With HSE06 hybrid DFT, we obtain for monoclinic In₂Ga₃As₄Sb [Cm] an electron band mass of 0.04 m_0.

Calculations on W2Ru3Al [P4/mmm] with MS2 yield a volume per atom of 14.0 A^3/atom.

Calculations on monoclinic Li₄RbCsCl₆ [C2/m] with SCAN yield a directional harmonic mean hole mass ⟨1/m_h*⟩⁻¹ of 1.214 m_0.

Calculations on TiCu2Si [P4/mmm] with HSEsol yield a computed band-gap energy of 0.00 eV.